With GGA-PBEsol, we obtain for GaGeNa in P6_3/mmc (remark: without LO-TO splitting) a highest zone-center phonon frequency of 285 cm⁻¹.